Q: What does r2SCAN meta-GGA give for La2Pd2In3 (C2/m)?
A: The G is 24.1 GPa, the E is 65.5 GPa, the Poisson ratio (ν) is 0.36, the mass density is 8.22 g/cm^3, the incompressibility K is 74.8 GPa and the universal elastic anisotropy (AU) is 0.92.

Q: What does r2SCAN meta-GGA give for alpha-gallium phosphate (P3₁21, #152)?
A: The G is 29.4 GPa, the E is 71.3 GPa, the Poisson ratio (ν) is 0.21, the mass density is 3.55 g/cm^3, the incompressibility K is 40.7 GPa and the universal elastic anisotropy (AU) is 0.48.
Experimentally, it has a density of 3.57 g/cm³ (α-quartz homeotype, single crystal, 298 K).

Task: estimate the r2SCAN+rVV10 result for C₁₆H₁₃NO₆W (P1̄, #2).
Answer: heat of formation -0.22 eV per atom

Q: What does r2SCAN meta-GGA give for TiCo₂Al₃ (P4/mmm, #123)?
A: The heat of formation is -0.49 eV per atom.

Q: What does r2SCAN meta-GGA give for Ba2Pd4ZnSn3 (P-4m2)?
A: The mean atomic volume is 23.8 Å3/atom.

Q: What does r2SCAN meta-GGA give for KLi₂SrH₅ (P4/mmm, #123)?
A: The number of electrons in occupied 3p states per K atom is 6.0, the centroid of the occupied K 3p PDOS (E_VBM = 0) is -13.92 eV, the number of electrons in occupied 1s states per H atom is 1.6 and the centroid of the occupied H 1s PDOS (E_VBM = 0) is -2.30 eV.

Q: What does r2SCAN meta-GGA give for Ba₄Ir₃TaO₁₂ (R3̄m, #166)?
A: The Ta-site Vzz is 5.44 ×10²¹ V/m², the Ta-site field-gradient asymmetry parameter is 0.00, the unsigned quadrupole coupling constant (QCC) of Ta is 417 MHz and the position of the highest-frequency peak in the tantalum NQR spectrum is 89.4 MHz.

Q: What does r2SCAN with spin–orbit coupling give for BaCa6O(AsO4)4 (R-3m)?
A: The VB spin splitting is 0.00 meV, the valence-band linear Rashba/Dresselhaus spin-splitting coefficient is 0.00 eV Å, the conduction band spin-splitting energy is 0.00 meV and the k-linear conduction-band spin-splitting coefficient is 0.00 eV Å.

Q: What does r2SCAN+rVV10 give for Rb2Se2S (Cmc21)?
A: The energy above the convex hull is 32 meV per atom, the E_coh per atom is 2.97 eV per atom and the mass density is 3.69 g/cm^3.

Q: What does r2SCAN meta-GGA give for ScV₄Ru₅ (P4/mmm, #123)?
A: The highest spin moment in any atom-centred sphere is 0.74 Bohr magnetons.

Q: What does r2SCAN meta-GGA give for Y4Mg3Pt2 (P2/m)?
A: The Y 4d contribution to N(EF) in states per eV per Y atom is 0.99 and the Pt 5d contribution to N(EF) in states per eV per Pt atom is 0.11.

Q: What does r2SCAN shifted to the HSE06 gap give for Sr₂La₂MgTi₃O₁₂ (P1, #1)?
A: The n (λ = 589 nm, E at 27° to a) is 2.22, the refractive index at 589 nm at 27° to the c axis is 2.24 and the index of refraction at 6° to the b-axis for a wavelength of 589 nm is 2.24.

Task: estimate the r2SCAN meta-GGA result for Bi₂GeO₅ (Cm, #8).
Answer: unsigned quadrupole coupling constant (QCC) of Ge 34.1 MHz and position of the highest-frequency peak in the germanium NQR spectrum 5.61 MHz

Q: What does r2SCAN meta-GGA give for Ac2HgF8 (C2/m)?
A: The avg. Bader charge (Hg) is 1.38 e, the avg. Bader charge (Ac) is 2.50 e and the avg. Bader charge (F) is -0.80 e.

Q: What does r2SCAN+U give for CdFe₃(CO₃)₄ (P1, #1)?
A: The opposite-spin valence band edge below the VBM is 0.08 eV and the opposite-spin conduction band edge above the CBM is 0.00 eV.

Q: What does r2SCAN meta-GGA give for BiTi₈O₇ (Cmmm, #65)?
A: The magnetic polarization J is 0.053 T and the spin polarization P at the Fermi energy is 26 %.

Task: estimate the r2SCAN meta-GGA result for K₃Tb(PO₄)₂ (P2₁/m, #11).
Answer: valence-band separation Ev1 − Ev2 0.00 eV

Task: estimate the r2SCAN meta-GGA result for CaPdPtAl₂ (P4/nmm, #129).
Answer: interband contribution to ε2 at 3 eV 5.2 and interband contribution to ε2 at 5 eV 5.6

Task: estimate the r2SCAN meta-GGA result for RaAl(BO3)F2 (P63/m).
Answer: mean atomic volume 12.8 Å3/atom

Task: estimate the r2SCAN meta-GGA result for Cr2TiS4 (Cm).
Answer: highest spin moment in any atom-centred sphere 3.19 Bohr magnetons

Q: What does r2SCAN+rVV10 give for C₂₈H₃₂CdO₉ (C2, #5)?
A: The distance between the nearest hydrogen and oxygen atoms is 0.98 Å, the distance between the nearest hydrogen and carbon atoms is 1.08 Å, the distance between the nearest carbon and oxygen atoms is 1.26 Å, the first-neighbor distance r(C–C) is 1.37 Å and the distance between the nearest cadmium and oxygen atoms is 2.25 Å.

Q: What does r2SCAN+U give for YCrTiO₅ (Pbam, #55)?
A: The ∂Eg/∂p is -5.0 meV/GPa, the computed band gap volume deformation potential is 0.85 eV, the computed direct band gap deformation potential ∂Eg,dir/∂ln V is 0.85 eV, the fractional change in magnetic moment per fractional change in volume is 0.17 and the incompressibility K is 172 GPa.

Q: What does r2SCAN meta-GGA give for Mg₄Pd₂In₃ (C2/m, #12)?
A: The distance between the nearest magnesium and palladium atoms is 2.70 Å and the distance between the nearest palladium and indium atoms is 2.80 Å.

Q: What does r2SCAN meta-GGA give for MgAm₂(BO₃)₂ (C2/m, #12)?
A: The computed minimum direct band gap is 0.49 eV and the computed Eg (with SOC) is 0.09 eV.